Simulation summary

Compound & Space group & Theory & Result \\
\hline
Ca$_6$IrTe$_2$ & P$\bar{6}$2m & r²SCAN+rVV10 & states at Fermi level with spin-orbit coupling 0.29 per eV per atom \\
Co$_2$Sb$_2$Sr & I4/mmm & r2SCAN & states at Fermi level with spin-orbit coupling 0.45 per eV per atom \\
AgSbSe$_4$Sn$_2$ & P2/m & r²SCAN+rVV10 & states at Fermi level with spin-orbit coupling 0.14 per eV per atom \\
Au$_3$PdTi$_8$ & P4/mmm & r2SCAN & states at Fermi level with spin-orbit coupling 0.53 per eV per atom \\
HfRhIrZn & F-43m & r2SCAN & states at Fermi level with spin-orbit coupling 0.12 per eV per atom; cohesive energy with spin-orbit coupling 5.64 eV/atom \\
Ag$_3$Au$_4$Pt & Immm & r2SCAN & states at Fermi level with spin-orbit coupling 0.28 per eV per atom \\
In$_2$LaPt$_9$ & R$\bar{3}$m & r2SCAN & states at Fermi level with spin-orbit coupling 0.56 per eV per atom \\
CrPtRh$_2$ & P4/mmm & r2SCAN & states at Fermi level with spin-orbit coupling 0.99 per eV per atom; cohesive energy with spin-orbit coupling 5.02 eV/atom \\
CaLaPt$_2$Zn$_4$ & Amm2 & r2SCAN & states at Fermi level with spin-orbit coupling 0.47 per eV per atom; cohesive energy with spin-orbit coupling 3.45 eV/atom \\
NdPdSb2 & P4/nmm & r2SCAN & states at Fermi level with spin-orbit coupling 0.62 per eV per atom \\
NiPdPtRh & I$\bar{4}$m2 & r2SCAN & states at Fermi level with spin-orbit coupling 1.04 per eV per atom \\
Sc4PtZn3 & P4/mmm & r2SCAN & states at Fermi level with spin-orbit coupling 0.66 per eV per atom; cohesive energy with spin-orbit coupling 3.84 eV/atom \\